According to r2SCAN+rVV10 with HSE06 band edges, the 2D heterostructure GaSe/W0.25Mo0.75Se2 (remark: this method failed a lab check: barrier for holes) has a valence-band offset (bottom layer minus the top layer) of 0.836 eV.